Computed values

compound	symmetry	system	method	specific surface energy [J m⁻²]
SrZn15Si8O32	P1	(121) surface	DFT (r2SCAN)	0.74
monoclinic BaMn(PO₄)F₂(121̄) surface	P2₁/c	-	r²SCAN+U	0.77
trigonal LaFeTeO₆(101̄2) surface	P3̄1c	-	r²SCAN+U	1.02
monoclinic Y₁₅WO₁₈(O₂)₇(201̄) surface	Cm	-	DFT (r2SCAN)	0.69
orthorhombic perovskite CaTiO₃(100) surface	-	-	r²SCAN+U+rVV10	1.40
triclinic BaMg₈Zn₁₅S₂₄(1̄11) surface	P1	-	DFT (r2SCAN)	0.45
BiZr4Te3	P-6m2	(11-22) surface	r²SCAN+D4	1.18
orthorhombic Mg₂Pd₂Ga(001) surface	Immm	-	DFT (r2SCAN)	0.89